Calculated properties

compound & symmetry & system & theory & CBM depth below vacuum [eV] \\
\hline
thortveitite-type In2Ge2O7 & C2/m & (110) surface, 16.0 Å film & DFT-PBE & 5.9 \\